DFT results

We ran RPBE + harmonic transition-state theory on rescaled rev-vdW-DF2 geometries and vibrations on outward diffusion of N at the Rh(111) surface (the most weakly bound atom of an adsorbed layer of 10.6 N atoms/nm² (6 per cell), with the others left on the surface, from its most stable site up to 2.15 Å deep to that on the surface) (remark: not checked against measurements; the saddle leads to a state with a displaced host atom) and found that its log10 k (k in s⁻¹) at 200 °C is 1.4, its log10 k (k in s⁻¹) at 300 °C is 3.4 and its log10 k (k in s⁻¹) at 400 °C is 4.9. We ran transition-state theory on r²SCAN+rVV10 on the reaction Hf-O + H2O → Hf-OH + H-O of one molecule with one Hf-O bond in amorphous Hf2Si2O5N2 (at one 2.21 Å bond picked for a low transition state, with the attacked Hf bonded to 6 O, and the leaving O to 3 Hf at angles of 99° and 137° to the bond) (remark: not checked against measurements; a learned potential made the glass; other bonds change too; may be several orders of magnitude too high; the search is unsure in glasses with a metal; the attacked bond doesn't fully break; no tunnelling or back reaction) and found that its log₁₀ k (k in s⁻¹, from the reactant complex, 25 °C) is 1.3 and its log₁₀ k_eff (effective rate per bond in s⁻¹, equilibrium with 1 bar gas, 25 °C) is 1.3. When outward diffusion of H at the Ru(0001) surface (1.7 H atoms/nm², from its most stable site 2.15 to 4.3 Å deep to that up to 2.15 Å deep, no tunneling) is calculated with RPBE + harmonic transition-state theory on rescaled rev-vdW-DF2 geometries and vibrations, the log10 k (k in s⁻¹) at 200 °C is 5.6, the log10 k (k in s⁻¹) at 300 °C is 6.9 and the log10 k (k in s⁻¹) at 400 °C is 7.8.